DFT results

## Nd-substituted polar orthorhombic ZrO2 with Nd on 12.5% of cation sites and 3.12% of the O sites vacant to compensate it, mechanically free, single Zr28Nd4O62 SQS, monodomain, long axis as 1, polarization as 3, sign of P taken from the fluorite reference
r²SCAN results
remark: not checked against measurements; the polar phase is strongly distorted
stiffness tensor element c11: 291 GPa
stiffness tensor element c22: 383 GPa
stiffness tensor element c33: 367 GPa
stiffness tensor element c23: 131 GPa
stiffness tensor element c13: 87 GPa
stiffness tensor element c12: 114 GPa

## wurtzite AlN with In on 4.17% of the cation sites and La on 4.17% of the cation sites, stress-free, one quasi-random Al44In2La2N48 cell, single domain
GGA-PBEsol results
remark: not checked against measurements
stiffness tensor element c11: 333 GPa
stiffness tensor element c12: 133 GPa
stiffness tensor element c13: 108 GPa
stiffness tensor element c33: 328 GPa
stiffness tensor element c44: 94 GPa

## polar orthorhombic (Pca2_1) ZrO2, Si on 6.25% of cation sites, uncompensated O vacancies on 3.12% of O sites, mechanically free, single Zr30Si2O62 SQS, monodomain, long axis as 1, polarization as 3, sign of P taken from the fluorite reference
HSE results
remark: not checked against measurements
stiffness tensor element c11: 303 GPa
stiffness tensor element c22: 378 GPa
stiffness tensor element c33: 382 GPa
stiffness tensor element c23: 130 GPa
stiffness tensor element c13: 93 GPa
stiffness tensor element c12: 117 GPa

## polar orthorhombic (Pca21) Hf0.5Zr0.5O2 with Al on 18.8% of the cation sites and compensating vacancies on 4.69% of the O sites, stress-free, one quasi-random Hf13Zr13Al6O61 cell, single domain, axis 1 the long one and 3 along the polarization as counted from fluorite
HSE results
remark: not checked against measurements
stiffness tensor element c11: 253 GPa
stiffness tensor element c22: 308 GPa
stiffness tensor element c33: 282 GPa
stiffness tensor element c23: 76 GPa
stiffness tensor element c13: 37 GPa
stiffness tensor element c12: 77 GPa

## Sm-substituted polar orthorhombic Hf0.5Zr0.5O2 with Sm on 6.25% of cation sites and 1.56% of the O sites vacant to compensate it, mechanically free, single Hf15Zr15Sm2O63 SQS, monodomain, long axis as 1, polarization as 3, sign of P taken from the fluorite reference
r2SCAN+rVV10 results
remark: not checked against measurements
stiffness tensor element c11: 368 GPa
stiffness tensor element c22: 376 GPa
stiffness tensor element c33: 369 GPa
stiffness tensor element c23: 123 GPa
stiffness tensor element c13: 113 GPa
stiffness tensor element c12: 145 GPa

## w-AlN:Lu with Lu at 25% of cation sites, zero stress, one Al36Lu12N48 special quasirandom structure (SQS), single-domain
GGA-PBEsol results
remark: not checked against measurements
stiffness tensor element c11: 291 GPa
stiffness tensor element c12: 136 GPa
stiffness tensor element c13: 122 GPa
stiffness tensor element c33: 239 GPa
stiffness tensor element c44: 90 GPa

## polar o-ZrO2 with 6.25% of the cations replaced by Ti, (001) film, -1% biaxial strain, Zr30Ti2O64 SQS cell, single domain, axis 1 = long axis, axis 3 ∥ P (fluorite reference)
r2SCAN+rVV10 results
remark: not checked against measurements
stiffness tensor element c11: 390 GPa
stiffness tensor element c22: 384 GPa
stiffness tensor element c33: 384 GPa
stiffness tensor element c23: 129 GPa
stiffness tensor element c13: 110 GPa
stiffness tensor element c12: 157 GPa

## La/F co-substituted polar orthorhombic ZrO2, La at 6.25% of the cation sublattice and F at 3.12% of the anion sublattice, mechanically free, single Zr30La2O62F2 SQS, monodomain, long axis as 1, polarization as 3, sign of P taken from the fluorite reference
GGA-PBEsol results
remark: not checked against measurements
stiffness tensor element c11: 326 GPa
stiffness tensor element c22: 359 GPa
stiffness tensor element c33: 351 GPa
stiffness tensor element c23: 129 GPa
stiffness tensor element c13: 108 GPa
stiffness tensor element c12: 137 GPa

## wurtzite-type GaN with magnesium substituted on 8.33% and titanium on 8.33% of the cation sites, (0001) monodomain film, in-plane biaxial strain 0%, a single quasi-random Ga40Mg4Ti4N48 configuration
LDA results
remark: not checked against measurements
stiffness tensor element c11: 332 GPa
stiffness tensor element c12: 139 GPa
stiffness tensor element c13: 109 GPa
stiffness tensor element c33: 343 GPa
stiffness tensor element c44: 86 GPa

## o-ZrO2 (Pca2₁, polar), (101) film, -2% biaxial strain, single domain, axis 1 = long axis, axis 3 ∥ P (fluorite reference)
r2SCAN+rVV10 results
remark: not checked against measurements
stiffness tensor element c11: 419 GPa
stiffness tensor element c22: 374 GPa
stiffness tensor element c33: 372 GPa
stiffness tensor element c23: 129 GPa
stiffness tensor element c13: 127 GPa
stiffness tensor element c12: 179 GPa

## wurtzite-type AlN with lanthanum on 8.33% of the cation sites, filling adjoining basal planes sequentially, relaxed lattice, Al44La4N48 simulation cell, single ferroelectric domain
r2SCAN+rVV10 results
remark: not checked against measurements
stiffness tensor element c11: 339 GPa
stiffness tensor element c12: 130 GPa
stiffness tensor element c13: 108 GPa
stiffness tensor element c33: 325 GPa
stiffness tensor element c44: 85 GPa

## Y/Nb co-substituted Pca2₁ ZrO2 (Y on 6.25% of cation sites, Nb on 6.25% of cation sites), mechanically free, single Zr28Y2Nb2O64 SQS, monodomain, long axis as 1, polarization as 3, sign of P taken from the fluorite reference
r²SCAN results
remark: not checked against measurements
stiffness tensor element c11: 331 GPa
stiffness tensor element c22: 376 GPa
stiffness tensor element c33: 369 GPa
stiffness tensor element c23: 122 GPa
stiffness tensor element c13: 96 GPa
stiffness tensor element c12: 125 GPa

## w-GaN:B with B at 8.33% of cation sites, (0001) monodomain film, in-plane biaxial strain -2%, a single quasi-random Ga44B4N48 configuration
r2SCAN+rVV10 results
remark: not checked against measurements
stiffness tensor element c11: 424 GPa
stiffness tensor element c12: 173 GPa
stiffness tensor element c13: 111 GPa
stiffness tensor element c33: 451 GPa
stiffness tensor element c44: 101 GPa

## vacancy-compensated, anion-doped Pca2₁ HfO2 with N on 3.12% of anion sites and 1.56% of O sites empty, single-domain (111)-oriented film, 0% biaxial strain, Hf32O61N2 supercell, axis 1 along the long axis, axis 3 along the polarization referenced to fluorite
GGA-PBEsol results
remark: not checked against measurements
stiffness tensor element c11: 388 GPa
stiffness tensor element c22: 391 GPa
stiffness tensor element c33: 396 GPa
stiffness tensor element c23: 133 GPa
stiffness tensor element c13: 120 GPa
stiffness tensor element c12: 152 GPa

## w-ZnO:Be with Be at 25% of cation sites, (0001) monodomain film, in-plane biaxial strain -2%, a single quasi-random Zn36Be12O48 configuration
GGA-PBEsol results
remark: not checked against measurements; linear only in small strains
stiffness tensor element c11: 245 GPa
stiffness tensor element c12: 138 GPa
stiffness tensor element c13: 116 GPa
stiffness tensor element c33: 271 GPa
stiffness tensor element c44: 46 GPa

## polar o-Hf0.5Zr0.5O2 with 6.25% of the cations replaced by Ce, (111) film, -2% biaxial strain, Hf15Zr15Ce2O64 SQS cell, single domain, axis 1 = long axis, axis 3 ∥ P (fluorite reference)
LDA results
remark: not checked against measurements
stiffness tensor element c11: 438 GPa
stiffness tensor element c22: 414 GPa
stiffness tensor element c33: 385 GPa
stiffness tensor element c23: 149 GPa
stiffness tensor element c13: 155 GPa
stiffness tensor element c12: 194 GPa